RbPb2PuO6 (R3); r²SCAN; magnetization M: 0.00 Bohr magnetons per atom
Ca2MgIn (Cmcm); r²SCAN; ε1 at 633 nm: -10; imaginary permittivity ε″ at 633 nm: 12
AgNi2O4 (R-3m); r²SCAN; Curie point: 208 K; molecular-field ordering temperature: 238 K; Curie–Weiss θ: 238 K; magnon bandwidth: 269 meV
CuNbS3 (Cmcm); r²SCAN; Im ε_inter at ħω = 3 eV: 16; Im ε_inter at ħω = 5 eV: 8.4
La8As3Se4S (R-3m); r2SCAN+rVV10; hyperbolic spectral bandwidth Δ(ħω): 0.00 eV; mean imaginary dielectric constant ε₂ due to interband transitions at wavelengths of 800 to 2500 nm: 2.4
Zn2MnF6 (R3); r2SCAN+U shifted to the HSE06 gap; long-wavelength refractive index: 1.49; high-frequency dielectric constant: 2.21; 589 nm refractive index: 1.50; static electronic birefringence: 0.008; birefringence at 589 nm: 0.008; Abbe's number: 70
Zr5Ga (P4/mmm); r²SCAN; volume-normalised absorption cross-section of a small spherical particle in water over 400–700 nm: 15 μm²/μm³; volume-normalised absorption cross-section of a small spherical particle in water over 700–1350 nm: 4.6 μm²/μm³
Ba2Ag2TeSF2 (P4mm); r²SCAN; B/G ratio: 2.23; longitudinal sound velocity: 3.65 km s⁻¹; vt: 1.93 km s⁻¹; average acoustic velocity: 2.16 km s⁻¹; Debye temperature (ΘD): 226 K; minimum phonon thermal conductivity: 0.52 W m-1 K-1